{"compound": "Sc4GeTe4", "space_group": "C2/m", "system": "T/K = 600", "method": "r2SCAN+rVV10", "lattice thermal conductivity within one 100 nm grain (a) [W/(m K)]": 1.5, "lattice thermal conductivity within one 100 nm grain (b) [W/(m K)]": 2.4, "lattice thermal conductivity within one 100 nm grain (c) [W/(m K)]": 1.4}
{"compound": "CuMg14AlO16", "space_group": "Pmmm", "system": "T/K = 600", "method": "r2SCAN meta-GGA", "lattice thermal conductivity within one 100 nm grain (a) [W/(m K)]": 5.1, "lattice thermal conductivity within one 100 nm grain (b) [W/(m K)]": 4.3, "lattice thermal conductivity within one 100 nm grain (c) [W/(m K)]": 4.1}
{"compound": "distrontium stannate (Sr2SnO4)", "space_group": "Cmce", "system": "O 1s core level", "method": "HSE06 hybrid DFT", "binding energy from the valence band top [eV]": 526.24}
{"compound": "Ti2Ag", "space_group": "I4/mmm", "method": "r2SCAN meta-GGA", "rms displacement along one axis at 0 K (Ti) [Å]": 0.043, "rms displacement along one axis at 0 K (Ag) [Å]": 0.040}